Calculated properties

Task: estimate the DFT (LDA) result for VCrCl4I2 [C2/m] (remark: not the ground state; doubtful: the cell and its end members may not have kept one structure).
Answer: energy of mixing from VCl2I and CrCl2I in the Cmcm structure 8.902 meV/atom